Q: What does DFT-LDA give for antifluorite Rb2O?
A: The theoretical E_g is 1.27 eV.

Task: estimate the CAM-B3LYP result for GaIn2AlN4 [I-4, no. 82].
Answer: theoretical E_g 4.96 eV

Q: What does DFT (PBEsol) give for CdSe [Fm-3m] (-1.2% biaxial strain in the (110) plane)?
A: The theoretical E_g is 0.00 eV.
Experimentally, unstrained CdSe (phase not stated) has a band gap of 1.7 eV (bulk macrocrystals).

Task: estimate the SCAN result for PbCd3S2Te2 [P3m1, no. 156].
Answer: theoretical E_g 0.59 eV

Q: What does HSE06 hybrid DFT give for KNaAu2Te2 [Amm2, no. 38] (in the KNaAu2Se2 lattice)?
A: The theoretical E_g is 2.03 eV.

Task: estimate the HSE06 hybrid DFT result for MgCd3Te3S [Cm, no. 8].
Answer: theoretical E_g 1.88 eV

Q: What does GW (G₀W₀@HSE06) give for Cs2MgSnTe4 [I-42m, no. 121]?
A: The theoretical E_g is 2.63 eV.

Task: estimate the HSE06 hybrid DFT result for Ti2N2O [I4/mmm, no. 139].
Answer: theoretical E_g 1.74 eV

Task: estimate the HSEsol result for MgYZn2Pb [I-4m2, no. 119].
Answer: theoretical E_g 0.00 eV

Task: estimate the DFT-LDA result for Mg2CdZn2S5 [I-4m2, no. 119] (ε_biax = +3% in the (001) plane).
Answer: theoretical E_g 1.88 eV

Q: What does r2SCAN+SOC give for Cu4TiTe4 [I-42m]?
A: The theoretical E_g is 1.01 eV.

Task: estimate the HISS result for Y2CuGa [P4/mmm, no. 123].
Answer: theoretical E_g 0.00 eV

Q: What does HSE06 hybrid DFT give for Hf4Te3Se [C2]?
A: The theoretical E_g is 0.00 eV.

Task: estimate the DFT-LDA result for La2SH4 [R-3m, no. 166] (in the Ac2SH4 lattice).
Answer: theoretical E_g 1.78 eV

Task: estimate the DD-PBE0+SOC result for CaCd2Ga2N4 [Cm].
Answer: theoretical E_g 1.01 eV

Q: What does DD-r2SCANH give for SrZn2PbTeSe3 [Pm, no. 6]?
A: The theoretical E_g is 2.19 eV.

Task: estimate the evGW0@r2SCAN result for CsRbNaP [P63mc].
Answer: theoretical E_g 1.07 eV

Task: estimate the HSE06 hybrid DFT result for Cd2Hg3SSe4 [R3m, no. 160].
Answer: theoretical E_g 0.40 eV

Task: estimate the HSEsol+SOC result for TaCu2Al [Cmmm].
Answer: theoretical E_g 0.00 eV

Task: estimate the DFT-LDA result for MnSnO3 [R-3, no. 148] (in the MgSnO3 lattice).
Answer: theoretical E_g 0.00 eV

Task: estimate the r2SCAN+rVV10 result for SiSeH2 [Cm, no. 8].
Answer: theoretical E_g 2.22 eV

Task: estimate the SOGGA result for Na2CdSe2 [P3m1, no. 156] (in the Na2CdS2 lattice).
Answer: theoretical E_g 0.78 eV

Task: estimate the HSE06 hybrid DFT result for Hg3Zn5S5Se3 [P3m1, no. 156] (ε_biax = -1.2% in the (0001) plane).
Answer: theoretical E_g 0.67 eV

Q: What does HISS give for AgAlO2 [P63/mmc, no. 194] (uniaxial strain ∥ [0001]: +1%)?
A: The theoretical E_g is 3.50 eV.
Measurements on unstrained AgAlO2 (β, cristobalite type) find a band gap of 2.95 eV.